{"compound": "As₆Ga₅In₃P₂", "space_group": "#1", "system": "silicon-on-indium substitution (site 3 of 3), site fraction 1/6", "method": "r2SCAN", "unit-cell edge length a [Å]": 4.076, "lattice parameter b [Å]": 9.120, "unit-cell edge length c [Å]": 10.77, "mean distance between the dopant and its 4 nearest neighbours [Å]": 2.376, "ΔV_atom/V_atom [%]": -1.031}